Calculated properties

Pb₂BiLiO₆ (No. 146), -0.5% biaxial strain in the (0001) plane / GGA-PBEsol (remark: doubtful) / me*: 2.32 m₀